Calculated properties

formula  symmetry  system  functional  remark  result
AuLi₂AsTe₄  No. 111  -1.6% (110) biaxial strain  PBEsol  -  a-axis length 6.185 Å; lattice constant c 6.128 Å; volumetric mass density 5.643 g/cm^3; nearest-neighbor distance averaged over all atoms 2.655 Å; shortest Au–X distance (X in the first shell) 2.673 Å; maximum first-shell Au–neighbour separation r_max 2.688 Å
WPI  -  2D form, -1.5% in-plane biaxial strain  PBE  -  E(ε) − E(0) 5.304 meV atom⁻¹; average in-plane stress σ_2D (+ tensile, − compressive) -1.703 N/m
InLi3Se2  Cmme  -  revPBE+D3(BJ)  doubtful: it includes the strain energy of another functional's geometry  heat of formation -0.6 eV atom⁻¹
WSe₂  -  2D form  r2SCAN  -  theoretical lowest direct bandgap 1.638 eV
RuCoPtAg  No. 47  under an applied pressure of 1.5 GPa  LDA (VWN)  -  magnetization M 0.7 μB per atom
Ga  No. 63  -  PBE  -  D(E) averaged from about 0.2 eV below to about 0.2 eV above E_F 0.356 states/eV per atom
MoReSe₄  No. 187  -  r²SCAN+rVV10  -  magnetization M 0.2 μB per atom
LiAg7O4  R-3m  -  PBE  -  m_e* 1.26 m_e
ZrSi₂O₆  No. 5  uniaxial strain ε = +1.2% along [010]  PET-MAD-S 1.6 (machine-learned potential)  -  cell volume per atom 16 A^3/atom
MoNbN  P3m1  -  r2SCAN  -  D(E) averaged from about 0.2 eV below to about 0.2 eV above E_F 0.593 states/eV per atom; mean magnitude of the group velocity on the Fermi surface 5.709 10⁵ m/s
TiMoS₄  No. 187  -  LDA  without LO-TO splitting  highest-frequency Γ mode without LO–TO splitting 445 cm-1
BaPbNb₂O₆  No. 123  lattice parameters set to BaPbTi₂O₆ values  WC  doubtful  D(E) averaged from about 0.2 eV below to about 0.2 eV above E_F 0.260 states/eV per atom
ordered Cd₀.₂₅Mg₀.₇₅O  -  2D form  HSE06@PBE  doubtful  EA 2.9 eV
NaAuSe  No. 129  -  PBE  -  cell volume per atom 22 A^3/atom
Sn₂GeSiO₆  No. 146  -  MACE-MPA-0 (machine-learned potential)  -  bulk modulus B_0 49 GPa
InB2As3  P-3m1  -  PBE+D3(BJ)  -  volumetric mass density 5.781 g/cm^3; nearest-neighbor distance averaged over all atoms 2.133 Å; a-axis length 3.375 Å; lattice constant c 21.03 Å; average first-shell bond length around the In site 2.448 Å